DFT results

With LDA, we obtain for Cd1 O2 Rb2 in Ibam, no. 72 (remark: without LO-TO splitting) a top optical phonon of 431 cm⁻¹.

With CHGNet 0.3.0 (machine-learned potential), we obtain for AuAgCl6 in R-3 (-1.5% biaxial strain in the (0001) plane, other dimensions held) (remark: without LO-TO splitting) a top optical phonon of 207 cm⁻¹.

With rVV10, we obtain for gamma-H4NBr ([100] axis strained uniaxially by +1.5%) (remark: without LO-TO splitting) a top optical phonon of 3139 cm⁻¹. When unstrained H4NBr (phase II, disordered cubic (CsCl type), P-43m) is measured, the highest zone-centre phonon is 3135 cm⁻¹ (single crystal, 300 K, F2 N-H stretch (nu3), highest Raman-active fundamental, Raman scattering).

With PBEsol, we obtain for Bi1 Ni6 V1 in P4/mmm, no. 123 (remark: without LO-TO splitting) a top optical phonon of 287 cm⁻¹.